formula & case & functional & remark & result \\
\hline
gaseous RuF2(NH2) & name: amidodifluororuthenium & ωB97M-V//ωB97X-D3(BJ) & a ground state's spin is unsure & Ru 4d character of the orbital vacated on vertical ionization 80 %; F 2p character of the orbital vacated on vertical ionization 20 %; RMS radius of the vertically ionized orbital 1.2 Å \\
gaseous Ru(MeCp) & name: (methylcyclopentadienyl)ruthenium & ωB97M-V//ωB97X-D3(BJ) & - & Ru 4d character of the orbital vacated on vertical ionization 60 %; C 2p character of the orbital vacated on vertical ionization 35 %; residual weight of the vertically ionized orbital after projecting out the occupied free-atom shells 5 %; RMS radius of the vertically ionized orbital 1.7 Å \\
gaseous Ru(NH2)3 & name: triamidoruthenium & ωB97M-V//ωB97X-D3(BJ) & - & Ru 4d character of the orbital vacated on vertical ionization 94 %; H 1s character of the orbital vacated on vertical ionization 5 %; RMS radius of the vertically ionized orbital 1.1 Å \\
gaseous Ru(CO)2(N2) & name: dicarbonyl(dinitrogen)ruthenium & ωB97M-V//ωB97X-D3(BJ) & - & Ru 4d character of the orbital vacated on vertical ionization 80 %; Ru 5s character of the orbital vacated on vertical ionization 16 %; RMS radius of the vertically ionized orbital 1.3 Å \\
gaseous RuH(PF3)2 & name: hydridobis(trifluorophosphine)ruthenium & ωB97M-V//ωB97X-D3(BJ) & - & Ru 4d character of the orbital vacated on vertical ionization 51 %; P 3s character of the orbital vacated on vertical ionization 18 %; P 3p character of the orbital vacated on vertical ionization 16 %; F 2p character of the orbital vacated on vertical ionization 7 %; residual weight of the vertically ionized orbital after projecting out the occupied free-atom shells 8 %; RMS radius of the vertically ionized orbital 1.8 Å \\
gaseous RuMe2 & name: dimethylruthenium & ωB97M-V//ωB97X-D3(BJ) & - & Ru 4d character of the orbital vacated on vertical ionization 94 %; H 1s character of the orbital vacated on vertical ionization 5 %; RMS radius of the vertically ionized orbital 1.2 Å \\
gaseous RuH2(CO) & name: carbonyldihydridoruthenium & ωB97M-V//ωB97X-D3(BJ) & - & Ru 4d character of the orbital vacated on vertical ionization 100 %; RMS radius of the vertically ionized orbital 1.0 Å \\
gaseous Ru(PhEt)(C4H6) & name: (butadiene)(ethylbenzene)ruthenium & ωB97M-V//ωB97X-D3(BJ) & - & Ru 4d character of the orbital vacated on vertical ionization 52 %; C 2p character of the orbital vacated on vertical ionization 41 %; H 1s character of the orbital vacated on vertical ionization 4 %; RMS radius of the vertically ionized orbital 1.8 Å \\